Computed values

Compound, Symmetry, Functional, Remark, Result, expt.
Ru2HfPa, Fm-3m, DFT (r2SCAN), the magnetic order is undecided, net moment 0.12 μB/atom, -
PtO2, P21/c, r2SCAN+rVV10, -, volume 10.1 Å³/atom, -
ZrRb3F7, Fmm2, DFT (r2SCAN), -, density 3.81 g/cm³; energy above competing phases 15 meV/atom; cohesive energy 4.80 eV/atom, -
CsB2F7, P-421m, DFT (PBE), -, volume 18.2 Å³/atom, -
VCu2CsSe4, Ama2, DFT (r2SCAN), -, volume 26.9 Å³/atom, -
NiOHF, Pmn21, r2SCAN+U, -, density 4.55 g/cm³, -
PtK2P2, Cmcm, DFT (PBE), -, volume 25.5 Å³/atom, -
NiNb2ZrB4, Pmmm, DFT (r2SCAN), -, energy of formation -0.77 eV/atom, -
CrMnO4, I41md, r2SCAN+U, -, largest atomic moment 2.66 μB; magnetisation 1.04 T; size of the spin polarisation at Fermi level 100 %; lead of parallel spins over the best other order 24.8 meV per magnetic atom, "Mn0.5Cr0.5O2 (alloy, orthorhombically distorted rutile, CaCl2 type, Pnnm): saturation moment per atom = 0.107 μB"
Ta4SiB, P4/mcc, DFT (r2SCAN), -, energy of formation -0.64 eV/atom, -
MnCuNaO4, Imma, r2SCAN+U, -, largest atomic moment 2.69 μB; magnetisation 0.15 T; lead of parallel spins over the best other order -84 meV per magnetic atom, -
Pb2BaF6, P-3m1, DFT (r2SCAN), -, density 6.78 g/cm³; energy above competing phases 6 meV/atom; cohesive energy 4.53 eV/atom, -
Y2Cu2O5, Pna21, DFT (r2SCAN), -, density 5.42 g/cm³; energy above competing phases 31 meV/atom; cohesive energy 5.82 eV/atom, -
Cu6Ca2P5, I4/mmm, DFT (r2SCAN), -, net moment 0.00 μB/atom, -
VCoCd2O5, Cc, DFT (r2SCAN), -, largest atomic moment 2.35 μB; magnetisation 0.00 T; lead of parallel spins over the best other order -14 meV per magnetic atom, -
Ni2Mo2Ta3C3, I4/mmm, DFT (r2SCAN), -, density 12.24 g/cm³; cohesive energy 7.10 eV/atom; states at Fermi level 0.47 per eV per atom, -